Calculated properties

optB88-vdW//rev-vdW-DF2 gives the reaction Zn(C2H5)F* → Zn(C2H5)* + F* on Ru(0001) (remark: the same calculation in rev-vdW-DF2 missed its lab check) an activation energy (Ea) relative to the adsorbed reactant state of 0.10 eV and an ETS − E(gas-phase reactant) of -1.42 eV.

optB88-vdW//rev-vdW-DF2 gives hydrogen abstraction by the Si-terminated NiSi2(111) surface (SiH2N(C(CH3)(NCH(CH3)2))(CH(CH3)2)* → SiHN(C(CH3)(NCH(CH3)2))(CH(CH3)2)* + H*) (remark: the same calculation in rev-vdW-DF2 missed its lab check) an activation energy (Ea) relative to the adsorbed reactant state of 0.74 eV.

r2SCAN+rVV10//rev-vdW-DF2 gives the reaction Mo(CH3C(CH2)(CH3)N)((CH3)3CN)(N(CH3)2)2* → Mo((CH3)3CN)(N(CH3)2)2* + CH3C(CH2)(CH3)N* on Mo(321) (remark: the same calculation in rev-vdW-DF2 missed its lab check) an activation energy (Ea) relative to the adsorbed reactant state of 0.96 eV.

optB88-vdW//rev-vdW-DF2 predicts that the reaction AlH(CH3)2F* → Al(CH3)2F* + H* on Al-terminated RuAl(100) (remark: the same calculation in rev-vdW-DF2 missed its lab check; only an estimate, as no saddle converged) has an activation energy (Ea) relative to the adsorbed reactant state of 0.68 eV.